| crystal | symmetry | system | method | nearest-neighbour Au–P distance, charge state 0 [Å] | distance of the Au atom from the lattice site, charge 0 [Å] | nearest-neighbour Au–P distance, charge state -2 [Å] | distance of the Au atom from the lattice site, charge -2 [Å] |
|---|---|---|---|---|---|---|---|
| Ga$_{3}$AlP$_{4}$ | P$\bar{4}$3m, cubic | gold at the gallium position, ordered phase of the alloy | DD-RSH-CAM | 2.38 | 0.16 | 2.41 | 0.01 |